Computed values

rev-vdW-DF2 predicts that the beta-LiAlH4(001) surface (d_slab = 13.0 Å) has an E_vac − E_VBM of 6.78 eV.
PBEsol gives the ordered GeSe0.5Te0.5(11-20) surface in R3m, #160 (d_slab = 4.1 Å) an electron affinity of 4.08 eV.
r2SCAN+SOC predicts that the (110) surface of HfSnS3Se in Imm2 (15.6 Å film) has a calculated Eg (direct) of 0.943 eV.
r2SCAN gives a neutral Co vacancy in Hf2V3Co in R-3m (24-atom cell) an average nearest-neighbor outward relaxation at the defect site of -0.133 Å and a max. displacement of host atoms of 0.149 Å.
mBEEF gives the AcCN2F(010) surface in P21/m, #11 (d_slab = 10.3 Å) (remark: doubtful: it includes the strain energy of another functional's geometry) a surface energy of 0.67 J m⁻².
r2SCAN gives the Mg2Ir2Al(100) surface in Immm, #71 (d_slab = 3.9 Å) a surface energy of 1.86 J m⁻².
TM predicts that Er substituting for Ca in CaF2 in Pnma (1 in 8) has a total magnetic moment per cell of 2.093 Bohr magnetons and a maximum local spin moment of 2.116 Bohr magnetons.
SevenNet-l3i5 (machine-learned potential) gives La2InGaO6 in C2/m, #12 a K0 of 146 GPa.
r2SCAN predicts that CaHfO3 in R-3, #148 has an atomic volume of 13.5 Å³ per atom.
PBEsol gives TaSiC2 in R3m, #160 an electronic DOS in a window of about ±0.4 eV centered on the Fermi energy of 0.315 states/eV per atom.
r2SCAN predicts that the CoPt2Ni(100) surface in I4/mmm, #139 (d_slab = 9.4 Å) has a calculated Eg of 0.00 eV.
r2SCAN gives the (110) surface of ZrAgZn2 in Fm-3m (9.0 Å film) an electronic DOS in a window of about ±0.2 eV centered on the Fermi energy of 0.469 states/eV per atom.
SOGGA11 predicts that a Pb dopant on a Mg site (site 3 of 4) in Mg4Pd5Sn6 in Cm, #8 (1/12 substitution) has an electronic DOS in a window of about ±0.4 eV centered on the Fermi energy of 0.388 states/eV per atom.
PBEsol predicts that CaNiSi2 in P63/mmc, #194 has an elastic tensor component C33 of 105.6 GPa, an elastic tensor component C44 of 56.97 GPa, a Hill-averaged Poisson ratio of 0.240, a polycrystalline longitudinal sound velocity of 6.559 km s⁻¹, a transverse acoustic velocity vT in polycrystalline form of 3.837 km s⁻¹ and a Debye temperature derived from elastic moduli of 494.3 K.
PBEsol+DMFT predicts that a Ru dopant on a Fe site in spinel MnFe2O4 in Fd-3m, #227 (1/8 substitution) has a largest persistent d-electron local moment in the paramagnet of 4.807 Bohr magnetons and an instantaneous d-shell moment (maximum over sites) of 4.826 Bohr magnetons.
HSE06 predicts that the Sc3Zn4Si2(10-10) surface in P-62m, #189 (d_slab = 22.2 Å) has an electronic DOS in a window of about ±0.2 eV centered on the Fermi energy of 0.271 states/eV per atom.